Q: What does HSE06+SOC give for sulvanite-type copper tantalum telluride?
A: The undoped Seebeck coefficient (900 K) is 398 μV/K.